DFT results

crystal  space group  system  method  remark  axial hyperfine parameter b of ⁹¹Zr (defined by A∥ = a + 2b) [MHz]
baddeleyite (ZrO2)  -  Sc_Zr–Ge_Zr center, charge 0, spin 1/2, about C1 symmetry, nucleus: Zr with 7 O at 2.04 to 2.32 Å, 3.68 Å from the atom with the most spin  PBEsol on HSE06 geometries  a lower, rearranged state exists; the isotropic part lacks core polarization  -1.19
ordered Hf0.5Zr0.5O2  Pc, No. 7  V_O–Mg_Hf center, polar orthorhombic phase, Hf and Zr in alternate (001) planes, charge -1, spin 1/2, on the O site with 2 Hf and 1 Zr at a mean 2.11 Å, about C1 symmetry, nucleus: Zr with 6 O at 2.02 to 2.23 Å, with the most spin  r2SCAN on HSE06 geometries  the isotropic part lacks core polarization; in a test radical the isotropic part was over 25% off the all-electron value  -11.2